PBEsol on r2SCAN geometries run on tantalum carbide in Fm-3m, No. 225, vacancy-mediated Cd diffusion, occupying the Ta lattice site, associated with a missing Ta atom (remark: not checked against measurements; an upper bound; activation energies built on it missed their lab check) finished: migration barrier in all three dimensions = 5.36 eV, highest saddle-point energy for solute jumps, relative to the most stable solute–vacancy pair = 1.30 eV
RPBE on r2SCAN geometries run on Ti2N in P42/mnm, Cd migration by the interstitial mechanism (remark: not checked against measurements) finished: energy barrier for migration parallel to [001] = 0.29 eV, migration barrier in all three dimensions = 2.09 eV, transition-state solution energy of Cd, highest saddle, vs. elemental bulk Cd = 6.59 eV
optB86b-vdW on r2SCAN geometries run on RuSi in Pm-3m, Hf migration by the vacancy mechanism, on Si's site, paired with a vacancy of Si (remark: not checked against measurements; activation energies built on it missed their lab check) finished: migration barrier in all three dimensions = 3.72 eV, highest saddle-point energy for solute jumps, relative to the most stable solute–vacancy pair = 3.72 eV
HSE06 run on zinc-blende gallium phosphide, diffusion of interstitial Sb, path: the lowest for long-range travel, charge +1 (remark: not checked against measurements) finished: activation energy for migration = 1.28 eV
RPBE run on diffusion of the interstitial Al along the Σ13 (510)[001] symmetric tilt grain boundary in rock-salt TiN (remark: not checked against measurements) finished: barrier height for diffusive migration along [001] = 0.52 eV
PBEsol on r2SCAN geometries run on ScAl in Pm-3m, No. 221, vacancy-mediated Pd diffusion, occupying the Al lattice site, associated with a missing Al atom (remark: not checked against measurements; the whole cell distorts, so it may depend on the cell's size; an upper bound; activation energies built on it missed their lab check) finished: migration barrier in all three dimensions = 2.67 eV, highest saddle-point energy for solute jumps, relative to the most stable solute–vacancy pair = 2.41 eV
PBEsol on r2SCAN geometries run on zirconium nitride in Fm-3m, No. 225, diffusion of interstitial Mg (remark: not checked against measurements) finished: migration barrier in all three dimensions = 1.83 eV, transition-state solution energy of Mg, highest saddle, vs. elemental bulk Mg = 10.44 eV
r²SCAN run on niobium disilicide in P6_222, No. 180, vacancy-mediated Cr diffusion, occupying the Nb lattice site, associated with a missing Nb atom (remark: not checked against measurements; an upper bound; activation energies built on it missed their lab check) finished: energy barrier for migration parallel to [010] = 4.94 eV, upper bound on the barrier to 3D long-range migration, E_m = 5.02 eV, highest saddle-point energy for solute jumps, relative to the most stable solute–vacancy pair = 4.62 eV